Calculated properties

We ran transition-state theory on optB88-vdW//r2SCAN+rVV10 (no better than guessing on published processes) on the initial uptake of tetrakis(dimethylamido)hafnium after the inhibitor trimethoxy(propyl)silane (100 Pa; a full layer wherever it stays) on clean Ru(0001) surface versus an a-HfO2 surface with 6.7 OH groups per nm² (precursor pressure of 10 Pa) (remark: r2SCAN+rVV10 missed its lab check on sticking probabilities; first steps on ideal surfaces, not a film's selectivity; one patch of a glass that a learned potential made; the limits are for a further step that takes 1 s or no time; this approach missed its lab check on selectivity; uptake on Ru(0001) may be too high) and found that its lower limit of the common logarithm of the Ru(0001)-to-HfO2 uptake-rate ratio at 150 °C is -2.4 and its upper limit of the common logarithm of the uptake rate on Ru(0001) divided by that on HfO2, 150 °C is 7.9.